Calculated properties

compound  space group  method  elastic constant C11 [GPa]  elastic constant C12 [GPa]  elastic constant C13 [GPa]  elastic constant C33 [GPa]  elastic constant C44 [GPa]
AgInSe2 (silver indium selenide)  R-3m  HISS  114.4  48.04  43.93  92.89  -5.79